crystal  space group  method  result
FeO7RbSe2  R-3m  r²SCAN+U  energy offset ΔE to the next same-spin valence band 0.00 eV
TlCdCoCl5  C2/c  r²SCAN+U+rVV10  energy offset ΔE to the next same-spin valence band 0.03 eV
Gd4S4Se3  C2/m  r²SCAN+rVV10  energy offset ΔE to the next same-spin valence band 0.05 eV
Cl8Rb3Tl4  C2/m  r²SCAN+rVV10  energy offset ΔE to the next same-spin valence band 0.37 eV
CuLi2S4Si  Pmn21  r2SCAN  energy offset ΔE to the next same-spin valence band 0.02 eV
AgBr6Sr  P-1  r²SCAN+rVV10  energy offset ΔE to the next same-spin valence band 0.31 eV
NbNpO4  C2/c  r2SCAN  energy offset ΔE to the next same-spin valence band 0.00 eV
Cu2CoSnSe4  I-42m  r2SCAN  energy offset ΔE to the next same-spin valence band 0.15 eV
Cr4S3Se3  R3  r2SCAN  energy offset ΔE to the next same-spin valence band 0.00 eV
Ra2MnMoO6  Fm-3m  r²SCAN+U  energy offset ΔE to the next same-spin valence band 0.02 eV
CoNpO6Rb2  I4/mmm  r²SCAN+U  energy offset ΔE to the next same-spin valence band 0.05 eV
Cl8GeMn3  R-3m  r²SCAN+U+rVV10  energy offset ΔE to the next same-spin valence band 0.08 eV
RbKPuO4  Cmcm  r2SCAN  energy offset ΔE to the next same-spin valence band 0.80 eV
Br4MnRb2  P21/m  r²SCAN+U+rVV10  energy offset ΔE to the next same-spin valence band 0.00 eV
BaMn2Sb2  I4/mmm  r²SCAN+rVV10  energy offset ΔE to the next same-spin valence band 0.15 eV
AuCl8Fe2Rb  P-1  r²SCAN+U+rVV10  energy offset ΔE to the next same-spin valence band 0.05 eV
NaSn2VCl8  P2/m  r²SCAN+U+rVV10  energy offset ΔE to the next same-spin valence band 0.19 eV
LiLa2RuO6  P21/c  r2SCAN  energy offset ΔE to the next same-spin valence band 0.06 eV
GaNpBr4  Imma  r²SCAN+rVV10  energy offset ΔE to the next same-spin valence band 0.04 eV
C13H13ClCuN2O2  P-1  r²SCAN+rVV10  energy offset ΔE to the next same-spin valence band 0.14 eV
Tl2InPuCl8  P2/m  r²SCAN+rVV10  energy offset ΔE to the next same-spin valence band 0.07 eV; energy distance to the opposite-spin VBM 1.31 eV
C12H8CoN4O2  P21/c  r²SCAN+rVV10  energy offset ΔE to the next same-spin valence band 0.00 eV
I3KTi  P1  r²SCAN+U+rVV10  energy offset ΔE to the next same-spin valence band 0.00 eV; energy distance to the opposite-spin VBM 0.06 eV
Ag6BaF12  R-3m  r2SCAN  energy offset ΔE to the next same-spin valence band 0.25 eV
vanadium(II) bromide  P-3m1  r²SCAN+U+rVV10  energy offset ΔE to the next same-spin valence band 0.00 eV
RbCmCl4  P-1  r²SCAN+rVV10  energy offset ΔE to the next same-spin valence band 0.00 eV
Ca2NpTcN5  Cmc21  r2SCAN  energy offset ΔE to the next same-spin valence band 0.00 eV
Br6CaCsNp  P-31c  r²SCAN+rVV10  energy offset ΔE to the next same-spin valence band 0.00 eV; energy distance to the opposite-spin VBM 2.22 eV
Sr4MnSn3O12  Im-3m  r²SCAN+U  energy offset ΔE to the next same-spin valence band 0.00 eV
BaFeLaO4  Pnma  r²SCAN+U  energy offset ΔE to the next same-spin valence band 0.12 eV
Cs2O12Pa3Pt  R-3m  r2SCAN  energy offset ΔE to the next same-spin valence band 0.04 eV
CrO3Ti  P1  r²SCAN+U  energy offset ΔE to the next same-spin valence band 0.02 eV